DFT results

At the PBE level, a HfTa2C3(001) slab (space group Immm) (film 14.4 angstroms in thickness) shows a work function of 4.19 eV. At the r²SCAN level, a sheet of Nb2CS2 shows a work function of 5.81 eV. According to r²SCAN, a WSiGe(010) slab (space group Pmmn) (film 4.0 angstroms in thickness) has a work function of 4.59 eV. At the PBEsol level, a Heusler Ru2FeSn(110) slab (film 6.5 angstroms in thickness) shows a work function of 4.66 eV. At the PBE level, a TiTa2Si6(001) slab (space group C222) (film 13.1 angstroms in thickness) shows a work function of 3.95 eV. According to PBEsol, a WPtNi(100) slab (space group Imm2) (film 6.8 angstroms in thickness) has a work function of 4.91 eV. According to r²SCAN, a MnP-type PtSi(001) slab (film 5.9 angstroms in thickness) has a work function of 4.88 eV. As measured, PtSi (Pnma) has a work function of 5.4 eV (approximate mid-value of reported values). At the PBE level, a NiAl3(11-20) slab (space group R-3m) (film 4.3 angstroms in thickness) shows a work function of 4.41 eV.